SevenNet-l3i5+D3(BJ) (machine-learned potential) run on BeSiSb2(110) slab (I-42d, tetragonal), 6.1 Å thick film finished: surface energy σ = 0.79 J/m2
PET-OMAD-S (machine-learned potential) run on hafnium titanium telluride (HfTiTe4) (Imma, orthorhombic), (110) slab, 5.5 Å thick film finished: surface energy σ = 0.41 J/m2
HSE06 run on intermetallic Sr4Ag(001) slab (I4/m, tetragonal), 4.0 Å thick film (remark: doubtful: it includes the strain energy of another functional's geometry) finished: surface energy σ = 0.42 J/m2
r²SCAN run on AlGaNP(11-20) slab (P3m1, trigonal), 7.0 Å thick film (remark: doubtful: it includes the strain energy of another functional's geometry) finished: surface energy σ = 0.51 J/m2
PBEsol run on potassium copper telluride (KCuTe) (P-6m2, hexagonal), (11-20) slab, 19.7 Å thick film finished: surface energy σ = 0.40 J/m2
rev-vdW-DF2 run on intermetallic La2PtSn2(010) slab (C2/m, monoclinic), 9.3 Å thick film (remark: doubtful: it includes the strain energy of another functional's geometry) finished: surface energy σ = 1.20 J/m2
SevenNet-0 (machine-learned potential) run on magnesium niobium oxide (Mg2Nb2O7) (C2/m, monoclinic), (010) slab, 13.1 Å thick film finished: surface energy σ = 0.66 J/m2
PBEsol run on V (Pm-3n), (001) surface, 11.2 Å film finished: surface energy σ = 2.86 J/m2 [experimental value: V (bcc, Im-3m): mean surface energy = 2.5 J/m²]
PET-OMAD-S (machine-learned potential) run on indium aluminum antimonide (In3AlSb4) (P3m1, trigonal), (11-20) slab, 4.5 Å thick film finished: surface energy σ = 0.39 J/m2
PBEsol run on intermetallic Pd2AuSn4(10-11) slab (R-3m, rhombohedral), 11.2 Å thick film finished: surface energy σ = 0.75 J/m2
PBEsol run on potassium palladium selenide (K2Pd3Se4) (Fmmm, orthorhombic), (110) slab, 5.5 Å thick film finished: surface energy σ = 0.68 J/m2
PET-OMAD-S (machine-learned potential) run on Ti2NSb(11-20) slab (P63/mmc, hexagonal), 8.0 Å thick film finished: surface energy σ = 1.47 J/m2
vdW-DF-C09 run on intermetallic PtIn5(110) slab (I4/mcm, tetragonal), 7.0 Å thick film (remark: doubtful: it includes the strain energy of another functional's geometry) finished: surface energy σ = 0.79 J/m2
WC run on cesium mercury fluoride (Cs2HgF4) (I4/mmm, tetragonal), (001) slab, 14.2 Å thick film (remark: doubtful: it includes the strain energy of another functional's geometry) finished: surface energy σ = 0.17 J/m2
r²SCAN run on cobalt nickel germanide (CoNiGe) (P-62m, hexagonal), (10-10) slab, 22.8 Å thick film finished: surface energy σ = 1.18 J/m2
PET-MAD-S 1.6 (machine-learned potential) run on C40 TaSi2 (P6422), (11-20) surface, 10.3 Å film finished: surface energy σ = 2.31 J/m2
r2SCAN+SOC run on intermetallic W3Al8(100) slab (C2/m, monoclinic), 13.4 Å thick film finished: surface energy σ = 2.50 J/m2
GAM run on Sc2Pd4ZnIn (R-3m), (10-10) surface, 6.5 Å film (remark: doubtful: it includes the strain energy of another functional's geometry) finished: surface energy σ = 1.42 J/m2
mBEEF run on MgZnO2 (P4/nmm), (100) surface, 9.0 Å film (remark: doubtful: it includes the strain energy of another functional's geometry) finished: surface energy σ = 1.88 J/m2
WC run on Al3PAs2(010) slab (Imm2, orthorhombic), 11.9 Å thick film finished: surface energy σ = 0.85 J/m2
HSE06 run on intermetallic Mg4GaSn5(110) slab (P4/mmm, tetragonal), 4.7 Å thick film (remark: doubtful: it includes the strain energy of another functional's geometry) finished: surface energy σ = 0.50 J/m2
PET-OMat-S (machine-learned potential) run on cadmium mercury zinc telluride (CdHgZn2Te4) (Cm, monoclinic), (010) slab, 8.8 Å thick film finished: surface energy σ = 0.14 J/m2
MACE-MPA-0+D3(BJ) (machine-learned potential) run on Al3InAs2Sb2(11-20) slab (R3m, rhombohedral), 10.6 Å thick film finished: surface energy σ = 0.71 J/m2
r2SCAN+SOC run on intermetallic Ti4Mo(100) slab (P21/m, monoclinic), 8.9 Å thick film (remark: doubtful: it includes the strain energy of another functional's geometry) finished: surface energy σ = 2.18 J/m2
PBEsol run on MnGaSi (I4/mmm), (001) surface, 9.2 Å film finished: surface energy σ = 1.12 J/m2
r2SCAN+rVV10 run on titanium iron nitride (Ti3FeN) (Cmcm, orthorhombic), (110) slab, 8.6 Å thick film finished: surface energy σ = 2.74 J/m2
HSE06 run on intermetallic TaW4Mo4(100) slab (I4/mmm, tetragonal), 4.7 Å thick film (remark: doubtful: it includes the strain energy of another functional's geometry) finished: surface energy σ = 4.36 J/m2
PBEsol run on Ni2Ge3O8 (C2/m), (100) surface, 4.7 Å film finished: surface energy σ = 0.52 J/m2
HSE12s run on zirconium tungsten carbide (Zr2W2C3) (R-3m, rhombohedral), (11-20) slab, 4.7 Å thick film (remark: doubtful: it includes the strain energy of another functional's geometry) finished: surface energy σ = 3.33 J/m2
HSE06 run on intermetallic CaCu2In(001) slab (Pmma, orthorhombic), 14.3 Å thick film (remark: doubtful: it includes the strain energy of another functional's geometry) finished: surface energy σ = 0.69 J/m2
PBEsol run on intermetallic NbMnCoGa(110) slab (F-43m, cubic), 8.3 Å thick film finished: surface energy σ = 2.32 J/m2
HSEsol run on Cu2SrAsSb(100) slab (P4/nmm, tetragonal), 8.8 Å thick film (remark: doubtful: it includes the strain energy of another functional's geometry) finished: surface energy σ = 0.82 J/m2